r2SCAN+rVV10 gives orthorhombic Hf₂ZrPt₃Ni₃Zn₃ in Imm2 (remark: doubtful: the cell and its end members may not have kept one structure) a HfPtNiZn–ZrPtNiZn mixing energy (F-43m endmembers as reference) of 0.126 meV per atom.